DFT results

- reaction dmap* → CH3N(CH3)CH2C(CH3)O* + H* on Ni-terminated δ-Ni2Si(100) (axes b < a < c) precovered with 15.3 Si per nm², 1.05 nm² cell, dmap: 1-dimethylamino-2-propoxide: RPBE//rev-vdW-DF2 (remark: a structure isn't fully relaxed) activation energy (E_a) relative to the adsorbed reactant state 2.04 eV, coverage-induced shift of the transition-state energy from its clean-surface value, both relative to the gas phase 0.78 eV